monoclinic HfO2 (space group P21/c), Bi on Hf's site, charge 0, spin 1/2, about C1 symmetry, nucleus: O with 3 Hf at 2.15 to 2.22 Å, 1 Bi at 2.26 Å and 1 O at 2.47 Å, 2.26 Å from the atom with the most spin | DD-PBE0 on HSE06 geometries (remark: this charge is never the stable one) | isotropic part of the ¹⁷O hyperfine tensor -57.1 MHz | ¹⁷O dipolar hyperfine coupling T (A∥ = a_iso + 2T) -22.3 MHz | e²qQ/h for ¹⁷O -2.30 MHz | net spin within the atom's Voronoi cell 0.134 electrons